Simulation summary

At the PBEsol level, Mn substituting for Fe (site 4 of 4) in NbMo3Fe8 (space group P3m1) (1 in 24) (remark: doubtful) shows a substitution energy of -0.10 eV.
According to r²SCAN+SOC, a substitutional hafnium impurity at the titanium site (Hf_Ti) (8-fold site) in Ti5NiSb3 (space group P63/mcm) (1 in 20) (remark: doubtful: it includes the strain energy of another functional's geometry) has a substitution energy of 0.32 eV.
At the r2SCAN level, a substitutional bromine impurity at the selenium site (Br_Se) in CdZn7S7Se (space group P3m1) (1 in 4) shows a substitution energy of 0.88 eV.
According to r2SCAN, Cl substituting for I (site 2 of 2) in a sheet of Bi2SSeI2 (1 in 12) has a substitution energy of -0.56 eV.
At the MACE-MPA-0 (machine-learned potential) level, a substitutional copper impurity at the iridium site (Cu_Ir) in BaIr2 (space group P4332) (1 in 16) shows a substitution energy of 0.59 eV.
According to LDA, a substitutional strontium impurity at the indium site (Sr_In) in InTe-II (1 in 16) (remark: doubtful: it includes the strain energy of another functional's geometry) has a substitution energy of -2.31 eV.
At the LDA level, Ni substituting for Cu in YCuOSe (space group P4/nmm) (1 in 8) (remark: doubtful: it includes the strain energy of another functional's geometry) shows a substitution energy of 0.70 eV.
At the LDA level, a substitutional bismuth impurity at the tin site (Bi_Sn) in Mg8SiSn3 (space group Pm-3m) (1 in 6) (remark: doubtful: it includes the strain energy of another functional's geometry) shows a substitution energy of 0.09 eV.